First-principles data

monoclinic Tl3Bi2PuS6 (C2/m) by r2SCAN+rVV10 => average net Bader charge per Tl atom 0.60 e, average net Bader charge per Bi atom 1.36 e, average net Bader charge per Pu atom 1.81 e, average net Bader charge per S atom -1.06 e